DFT results

[DFT-PBEsol] elemental rhodium (Rh) (Fm-3m), atomic nitrogen adsorbed on the (111) surface, unreconstructed, with the B step (close-packed, with a triangular microfacet), on the vicinal (332) surface with terraces 12.3 Å wide, one N per 8.0 Å of step, with N at the step, in an hcp hollow, bonded to 1 Rh of the step's edge and 2 Rh of the terrace (remark: converged only to about 0.04 eV): work function change relative to the clean surface = 0.15 eV